Task: estimate the HSE06+D3(BJ) result for a V_S–2H complex near the a-SiO$_2$/monolayer MoS$_2$ interface (1.5 Å into the monolayer MoS2 from interface 1) (remark: one site in one model; not checked against measurements).
Answer: binding energy (positive if bound) relative to 2 separate atoms of interstitial H 0.4 Å into the monolayer MoS2 (Fermi level at the VBM of monolayer MoS2) 1.03 eV and binding energy (positive if bound) relative to 2 separate atoms of interstitial H 0.4 Å into the monolayer MoS2 (Fermi level at mid-gap of monolayer MoS2) 2.03 eV